formula & symmetry & system & theory & computed band gap [eV] & measured \\
\hline
trigonal BiMn$_{2}$I & P3m1 & - & HSE06 hybrid DFT & 1.16 & - \\
cubic lithium hydride (LiH) & Fm$\bar{3}$m & [111] axis strained by +1.6%, remaining dimensions unchanged & WC & 2.82 & - \\
Mo & Im-3m & at 1.5 GPa & MS2 & 0.00 & Mo (Im-3m) at ambient pressure: band gap 0 eV (a metal, no gap) \\
CaMg2Bi2 & P-3m1 & -1.5% uniaxial strain along [0001] & GW (G0W0@PBE) & 0.98 & - \\